formula & symmetry & case & method & remark & result \\
\hline
BiGeTe$_{3}$ & P-31m & Br$_\text{Te}$ & r2SCAN+rVV10 with HSE06 band edges & - & transition level above valence band (+1/-1) 0.44 eV; transition level below conduction band (+1/-1) 0.31 eV \\
monoclinic hafnia & P2$_{1}$/c & Ag$_\text{Hf}$ & DD-RSH-CAM & - & transition level above valence band (-2/-3) 3.37 eV; transition level below conduction band (-2/-3) 3.50 eV \\
magnesium sulphide & F-43m & Cu$_\text{Mg}$ & r2SCAN with HSE06 band edges & - & transition level above valence band (+1/0) 0.70 eV; transition level below conduction band (+1/0) 3.83 eV; transition level above valence band (0/-1) 2.09 eV; transition level below conduction band (0/-1) 2.43 eV \\
Cu$_{2}$HgS$_{3}$SeSn & Cm & Vac$_\text{Hg}$ & r2SCAN with HSE06 band edges & - & transition level above valence band (0/-1) 0.20 eV; transition level below conduction band (0/-1) 0.42 eV; transition level above valence band (-1/-2) 0.20 eV; transition level below conduction band (-1/-2) 0.42 eV \\
tungstenite (tungsten disulphide) & P6$_{3}$/mmc & N$_\text{S}$–Ta$_\text{W}$ complex & HSE06 & - & transition level above valence band (0/-1) 0.26 eV; transition level below conduction band (0/-1) 1.25 eV; transition level above valence band (-1/-2) 0.80 eV; transition level below conduction band (-1/-2) 0.71 eV \\
B$_{2}$O$_{5}$Pb$_{2}$ & P1 & Tl$_\text{Pb}$, site at 0.57 0.95 0.86, multiplicity 1, Wyckoff letter a & HSE06 & - & transition level above valence band (+1/0) 0.88 eV; transition level below conduction band (+1/0) 2.89 eV; transition level above valence band (0/-1) 0.88 eV; transition level below conduction band (0/-1) 2.88 eV \\
β-Si3N4 & P63/m & Na on Si's site & HSE06 & - & transition level above valence band (0/-1) 1.04 eV; transition level below conduction band (0/-1) 4.73 eV; transition level above valence band (-1/-2) 1.74 eV; transition level below conduction band (-1/-2) 4.03 eV; transition level above valence band (-2/-3) 2.41 eV; transition level below conduction band (-2/-3) 3.36 eV \\
ordered Hf$_{0.5}$Ti$_{0.5}$O$_{2}$ & P-1 & Ti$_\text{i}$ & HSE06 & further charges may be stable & transition level above valence band (+4/+3) 3.00 eV; transition level below conduction band (+4/+3) 1.96 eV; transition level above valence band (+3/+2) 3.23 eV; transition level below conduction band (+3/+2) 1.72 eV; transition level above valence band (+2/+1) 3.80 eV; transition level below conduction band (+2/+1) 1.16 eV \\